| crystal | symmetry | method | result |
|---|---|---|---|
| KBeBr₃ | Cmc2₁, no. 36 | HSE06 | density 2.930 g/cm³; mean distance to the nearest neighbour 2.407 Å; lattice constant a 7.307 Å; lattice constant b 14.80 Å; lattice constant c 6.031 Å; mean distance from K to its 8 nearest neighbours 3.599 Å |
| MgLaAlPb₂ | P3m1, no. 156 | PBEsol | density 7.035 g/cm³; mean distance to the nearest neighbour 2.940 Å; lattice constant a 4.697 Å; lattice constant c 7.469 Å; mean distance from the La site to its 6 nearest neighbours 3.260 Å |
| ZnCdHgSe2Te | Cm | r2SCAN | density 6.384 g/cm³; mean distance to the nearest neighbour 2.591 Å; lattice constant a 22.56 Å; lattice constant b 4.310 Å; lattice constant c 7.516 Å; β of the conventional cell 109.1 ° |
| Mg₂PbSeS₂ | C2/m, no. 12 | HSE06 | density 5.166 g/cm³; mean distance to the nearest neighbour 2.695 Å; lattice constant a 20.68 Å; lattice constant b 3.887 Å; lattice constant c 6.752 Å; β of the conventional cell 109.1 ° |
| ZrVW₂N₂ | Amm2, no. 38 | r2SCAN | density 11.69 g/cm³; mean distance to the nearest neighbour 2.020 Å; lattice constant a 2.991 Å; lattice constant b 7.087 Å; lattice constant c 7.209 Å; mean distance from the V site to its 3 nearest neighbours 1.974 Å |
| NiPdGaAl | F-43m | r2SCAN | density 8.270 g/cm³; mean distance to the nearest neighbour 2.575 Å; lattice constant a 5.946 Å; mean distance from the Pd site to its 8 nearest neighbours 2.575 Å |
| LaSc₂S₃ | P3̄m1, no. 164 | r2SCAN | density 4.477 g/cm³; mean distance to the nearest neighbour 2.659 Å; lattice constant a 3.793 Å; lattice constant c 9.677 Å; mean distance from the La site to its 6 nearest neighbours 2.924 Å |
| InAl₃Sb₄ | I4̄2m, no. 121 | r2SCAN | density 4.598 g/cm³; mean distance to the nearest neighbour 2.694 Å; lattice constant a 6.273 Å; lattice constant c 12.53 Å; mean distance from the Sb site to its 4 nearest neighbours 2.717 Å |